LAK on r²SCAN geometries predicts that an O atom (neighbours Ga at 1.82 Å (which has 4 O), Ga at 1.85 Å (3 O), Zn at 2.03 Å (5 O); 3.08 Å from the defect) at an O vacancy (charge +1; the missing O was bonded to 1 In, 1 Ga and 1 Zn; nearest metals Ga at 1.9 Å, In at 2.1 Å, Zn at 2.2 Å, Ga at 3.6 Å and Ga at 3.7 Å) in amorphous InGaZnO4 generated with a cooling rate of 3 K/ps (remark: a learned potential made the glass; this form is never the stable one in HSE06) has a s-projected atomic spin population (PAW sphere) of 0.005 electrons and a p component of the local spin magnetization in the PAW sphere of 0.051 electrons. r2SCAN gives a Zn atom (neighbours O at 1.94, 1.97, 2.00 and 2.45 Å; H at 1.66 Å; nearest metal Zn at 2.68 Å; 1.66 Å from the defect) at interstitial H (charge 0; as H on metal; nearest metals Zn at 1.7 Å, In at 2.2 Å, Zn at 2.3 Å, In at 2.6 Å and Zn at 2.9 Å) in In-Zn-O in the amorphous phase (In:Zn at. ratio 1:1) (remark: a learned potential made the glass; the structure isn't a minimum in HSE06; this form is never the stable one in HSE06) a s-projected atomic spin population (PAW sphere) of -0.006 electrons, a p component of the local spin magnetization in the PAW sphere of 0.007 electrons and a local d spin magnetization in the PAW sphere of 0.084 electrons. r2SCAN predicts that an O atom (neighbours Ga at 1.86 Å (which has 3 O), Ga at 1.90 Å (4 O), In at 2.10 Å (5 O); 2.29 Å from the defect) at an O vacancy (charge +1; the missing O was bonded to 1 In, 1 Ga and 1 Zn; nearest metals Ga at 1.7 Å, Zn at 2.0 Å, In at 2.5 Å, Ga at 3.1 Å and In at 3.4 Å) in amorphous In-Ga-Zn-O (In:Ga:Zn = 1:3:2) (remark: a learned potential made the glass; this form is never the stable one in HSE06) has a s-projected atomic spin population (PAW sphere) of 0.007 electrons and a p component of the local spin magnetization in the PAW sphere of 0.043 electrons. r2SCAN gives a Zn atom (neighbours O at 1.87, 1.91 and 1.96 Å; nearest metal Ga at 3.02 Å; 2.51 Å from the defect) at an O vacancy holding one H (charge 0; as H on metal; the missing O was bonded to 2 Ga and 1 Zn; nearest metals Ga at 1.9 Å, Zn at 2.5 Å, Ga at 2.7 Å, Zn at 3.1 Å and Zn at 3.2 Å) in amorphous In-Ga-Zn oxide (In:Ga:Zn = 1:1:2) (remark: a learned potential made the glass; this form is never the stable one in HSE06) a s-projected atomic spin population (PAW sphere) of 0.005 electrons, a p component of the local spin magnetization in the PAW sphere of 0.009 electrons and a local d spin magnetization in the PAW sphere of 0.008 electrons. LAK on r²SCAN geometries gives an In atom (neighbours O at 2.01, 2.08, 2.19, 2.22 and 2.40 Å; nearest metal In at 3.11 Å; 6.75 Å from the defect) at an O vacancy (charge +1; the missing O was bonded to 2 In and 2 Zn; nearest metals In at 1.7 Å, In at 2.1 Å, Zn at 2.4 Å, Zn at 2.7 Å and Zn at 2.9 Å) in amorphous In-Ga-Zn-O (In:Ga:Zn = 5:1:6) (remark: a learned potential made the glass; it may ionize in a larger cell; this form is never the stable one in HSE06) a s-projected atomic spin population (PAW sphere) of 0.001 electrons, a p component of the local spin magnetization in the PAW sphere of 0.000 electrons and a local d spin magnetization in the PAW sphere of 0.000 electrons. LAK on r²SCAN geometries predicts that an O atom (neighbours Ga at 1.86 Å (which has 4 O), Ga at 1.91 Å (3 O), Zn at 1.92 Å (4 O); 3.08 Å from the defect) at an O vacancy holding one H (charge 0; as H on metal; the missing O was bonded to 1 Ga and 3 Zn; nearest metals Ga at 1.8 Å, Zn at 1.9 Å, Zn at 2.4 Å, Zn at 2.7 Å and Ga at 2.9 Å) in amorphous In-Ga-Zn-O (In:Ga:Zn = 1:3:6) (remark: a learned potential made the glass; it may ionize in a larger cell; this form is never the stable one in HSE06) has a s-projected atomic spin population (PAW sphere) of 0.013 electrons and a p component of the local spin magnetization in the PAW sphere of 0.067 electrons. HSE06 on r²SCAN geometries predicts that a Ga atom (neighbours O at 1.83, 1.88, 1.93, 1.95 and 2.14 Å; nearest metal Ga at 2.91 Å; 3.73 Å from the defect) at interstitial H (charge 0; as a hydroxyl; nearest metals Ga at 2.2 Å, Ga at 2.6 Å, Ga at 2.7 Å, Ga at 2.7 Å and Ga at 2.7 Å) in amorphous Ga2O3 (remark: a learned potential made the glass; this form is never the stable one in HSE06) has a s-projected atomic spin population (PAW sphere) of -0.001 electrons, a p component of the local spin magnetization in the PAW sphere of -0.002 electrons and a local d spin magnetization in the PAW sphere of 0.000 electrons. HSE06 on r²SCAN geometries predicts that a Zn atom (neighbours O at 1.93, 1.95, 2.01 and 2.10 Å; nearest metal Zn at 2.76 Å; 5.08 Å from the defect) at an O vacancy (charge +1; the missing O was bonded to 1 Ga and 3 Zn; nearest metals Ga at 1.9 Å, Zn at 2.2 Å, Zn at 2.3 Å, Zn at 2.5 Å and Zn at 3.5 Å) in Ga-Zn-O in the amorphous phase (Ga:Zn at. ratio 1:2) (remark: a learned potential made the glass; it may ionize in a larger cell; this form is never the stable one in HSE06) has a s-projected atomic spin population (PAW sphere) of 0.005 electrons, a p component of the local spin magnetization in the PAW sphere of 0.004 electrons and a local d spin magnetization in the PAW sphere of 0.001 electrons. HSE06 on r²SCAN geometries predicts that an In atom (neighbours O at 2.00, 2.03, 2.08, 2.36 and 2.45 Å; nearest metal Ga at 3.01 Å; 4.17 Å from the defect) at interstitial H (charge 0; as H on metal; nearest metals Zn at 1.7 Å, Zn at 1.8 Å, Ga at 2.9 Å, Ga at 3.0 Å and In at 3.1 Å) in amorphous In-Ga-Zn oxide (In:Ga:Zn = 1:4:1) (remark: a learned potential made the glass; the structure isn't a minimum in HSE06; this form is never the stable one in HSE06) has a s-projected atomic spin population (PAW sphere) of -0.001 electrons, a p component of the local spin magnetization in the PAW sphere of 0.000 electrons and a local d spin magnetization in the PAW sphere of 0.001 electrons. LAK on r²SCAN geometries predicts that a Ga atom (neighbours O at 1.84, 1.86, 1.87 and 1.88 Å; nearest metal Ga at 3.09 Å; 3.85 Å from the defect) at an O vacancy (charge +1; the missing O was bonded to 3 Ga; nearest metals Ga at 1.7 Å, Ga at 2.7 Å, Ga at 2.7 Å, Ga at 3.2 Å and Ga at 3.3 Å) in In-Ga-O in the amorphous phase (In:Ga at. ratio 1:5) (remark: a learned potential made the glass; this form is never the stable one in HSE06) has a s-projected atomic spin population (PAW sphere) of 0.002 electrons, a p component of the local spin magnetization in the PAW sphere of 0.000 electrons and a local d spin magnetization in the PAW sphere of 0.000 electrons. HSE06 on r²SCAN geometries gives an O atom (neighbours Ga at 1.94 Å (which has 5 O), In at 2.20 Å (5 O), In at 2.23 Å (6 O); H at 1.81 Å; 1.81 Å from the defect) with the most spin in its sphere at an O vacancy holding two H (charge +1; as two H on metals; the missing O was bonded to 1 In and 2 Ga; nearest metals Ga at 1.8 Å, In at 2.4 Å, In at 3.1 Å, Ga at 3.3 Å and Ga at 3.4 Å) in In-Ga-O in the amorphous phase (In:Ga at. ratio 1:2) (remark: a learned potential made the glass; this form is never the stable one in HSE06) a s-projected atomic spin population (PAW sphere) of 0.014 electrons and a p component of the local spin magnetization in the PAW sphere of 0.359 electrons. LAK on r²SCAN geometries predicts that a Ga atom (neighbours O at 1.86, 1.97 and 1.99 Å; nearest metal Zn at 3.16 Å; 1.67 Å from the defect) with the most spin in its sphere at an O vacancy (charge +1; the missing O was bonded to 3 Ga; nearest metals Ga at 1.7 Å, Ga at 2.7 Å, Ga at 3.2 Å, Zn at 3.3 Å and Zn at 3.4 Å) in amorphous In-Ga-Zn-O (In:Ga:Zn = 1:2:1) (remark: a learned potential made the glass; this form is never the stable one in HSE06) has a s-projected atomic spin population (PAW sphere) of 0.195 electrons, a p component of the local spin magnetization in the PAW sphere of 0.108 electrons and a local d spin magnetization in the PAW sphere of 0.000 electrons. r2SCAN predicts that a Zn atom (neighbours O at 1.99, 2.03, 2.21 and 2.42 Å; H at 1.82 Å; nearest metal Ga at 3.00 Å; 1.82 Å from the defect) at an O vacancy holding one H (charge 0; as H on metal; the missing O was bonded to 2 Ga and 1 Zn; nearest metals Ga at 1.9 Å, Ga at 2.0 Å, Zn at 2.3 Å, Ga at 3.2 Å and Ga at 3.3 Å) in Ga-Zn-O in the amorphous phase (Ga:Zn at. ratio 5:1) (remark: a learned potential made the glass; it may ionize in a larger cell; this form is never the stable one in HSE06) has a s-projected atomic spin population (PAW sphere) of 0.006 electrons, a p component of the local spin magnetization in the PAW sphere of 0.006 electrons and a local d spin magnetization in the PAW sphere of 0.003 electrons. LAK on r²SCAN geometries predicts that a Zn atom (neighbours O at 1.94, 1.96 and 1.96 Å; nearest metal In at 2.77 Å; 2.12 Å from the defect) at an O vacancy (charge +1; the missing O was bonded to 2 In and 1 Zn; nearest metals In at 1.6 Å, Zn at 2.1 Å, In at 2.5 Å, In at 2.6 Å and Zn at 2.7 Å) in In-Zn-O in the amorphous phase (In:Zn at. ratio 5:1) (remark: a learned potential made the glass; it may ionize in a larger cell; this form is never the stable one in HSE06) has a s-projected atomic spin population (PAW sphere) of 0.018 electrons, a p component of the local spin magnetization in the PAW sphere of 0.030 electrons and a local d spin magnetization in the PAW sphere of 0.014 electrons. r2SCAN gives an In atom (neighbours O at 2.10, 2.10, 2.11, 2.17 and 2.32 Å; nearest metal Zn at 3.08 Å; 5.3 Å from the defect) at an O vacancy (charge +1; the missing O was bonded to 3 In; nearest metals In at 2.1 Å, In at 2.2 Å, In at 2.6 Å, In at 3.3 Å and Zn at 3.5 Å) in amorphous In-Ga-Zn-O (In:Ga:Zn = 2:1:2) (remark: a learned potential made the glass; this form is never the stable one in HSE06) a s-projected atomic spin population (PAW sphere) of 0.002 electrons, a p component of the local spin magnetization in the PAW sphere of 0.000 electrons and a local d spin magnetization in the PAW sphere of 0.000 electrons. HSE06 on r²SCAN geometries gives an O atom (neighbours Zn at 1.97 Å (which has 4 O), Zn at 2.03 Å (4 O), Zn at 2.15 Å (4 O), In at 2.19 Å (4 O); 3.52 Å from the defect) at an O vacancy (charge +1; the missing O was bonded to 2 In and 1 Zn; nearest metals Zn at 1.8 Å, In at 2.2 Å, In at 2.3 Å, Zn at 3.2 Å and Zn at 3.3 Å) in In-Zn-O in the amorphous phase (In:Zn at. ratio 1:3) (remark: a learned potential made the glass; it may ionize in a larger cell; this form is never the stable one in HSE06) a s-projected atomic spin population (PAW sphere) of 0.005 electrons and a p component of the local spin magnetization in the PAW sphere of 0.057 electrons. HSE06 on r²SCAN geometries gives an H atom (neighbours Zn at 1.71 Å (which has 3 O), Ga at 1.84 Å (3 O); nearest O at 2.47 and 2.51 Å) at an O vacancy holding one H (charge 0; as H on metal; the missing O was bonded to 2 Ga and 2 Zn; nearest metals Ga at 1.9 Å, Zn at 2.1 Å, Ga at 2.1 Å, Zn at 3.2 Å and Ga at 3.2 Å) in Ga-Zn-O in the amorphous phase (Ga:Zn at. ratio 2:1) (remark: a learned potential made the glass; this form is never the stable one in HSE06) a s-projected atomic spin population (PAW sphere) of 0.021 electrons. LAK on r²SCAN geometries predicts that an H atom (neighbours Zn at 1.67 Å (which has 4 O); nearest O at 2.22 and 2.55 Å) with the most spin in its sphere at interstitial H (charge 0; as H on metal; nearest metals Zn at 1.7 Å, Zn at 2.3 Å, Ga at 2.9 Å, Ga at 3.2 Å and Ga at 3.3 Å) in amorphous In-Ga-Zn oxide (In:Ga:Zn = 3:2:1) (remark: a learned potential made the glass; the structure isn't a minimum in HSE06; this form is never the stable one in HSE06) has a s-projected atomic spin population (PAW sphere) of 0.210 electrons. r2SCAN gives a Zn atom (neighbours O at 1.90, 2.04 and 2.20 Å; nearest metal Zn at 2.71 Å; 1.8 Å from the defect) with the most spin in its sphere at an O vacancy (charge +1; the missing O was bonded to 4 Zn; nearest metals Zn at 1.8 Å, Zn at 2.1 Å, Zn at 2.3 Å, Zn at 2.6 Å and Zn at 3.6 Å) in In-Zn-O in the amorphous phase (In:Zn at. ratio 1:5) (remark: a learned potential made the glass; it may ionize in a larger cell; this form is never the stable one in HSE06) a s-projected atomic spin population (PAW sphere) of 0.058 electrons, a p component of the local spin magnetization in the PAW sphere of 0.044 electrons and a local d spin magnetization in the PAW sphere of 0.000 electrons. HSE06 on r²SCAN geometries predicts that a Zn atom (neighbours O at 1.95, 2.00, 2.06 and 2.23 Å; nearest metal Zn at 2.73 Å; 1.96 Å from the defect) at an O vacancy (charge +1; the missing O was bonded to 1 Ga and 2 Zn; nearest metals Zn at 1.6 Å, Zn at 2.0 Å, Ga at 2.8 Å, Ga at 3.2 Å and Ga at 3.4 Å) in Ga-Zn-O in the amorphous phase (Ga:Zn at. ratio 1:1) (remark: a learned potential made the glass; this form is never the stable one in HSE06) has a s-projected atomic spin population (PAW sphere) of 0.029 electrons, a p component of the local spin magnetization in the PAW sphere of 0.033 electrons and a local d spin magnetization in the PAW sphere of 0.013 electrons. LAK on r²SCAN geometries gives an In atom (neighbours O at 2.15, 2.17, 2.18, 2.20, 2.22 and 2.25 Å; nearest metal Zn at 2.98 Å; 4.58 Å from the defect) at interstitial H (charge 0; as H on metal; nearest metals Zn at 1.8 Å, Ga at 2.6 Å, Zn at 2.8 Å, In at 2.8 Å and In at 3.1 Å) in amorphous In-Ga-Zn-O (In:Ga:Zn = 4:2:3) (remark: a learned potential made the glass; the structure isn't a minimum in HSE06; this form is never the stable one in HSE06) a s-projected atomic spin population (PAW sphere) of 0.002 electrons, a p component of the local spin magnetization in the PAW sphere of 0.004 electrons and a local d spin magnetization in the PAW sphere of 0.002 electrons.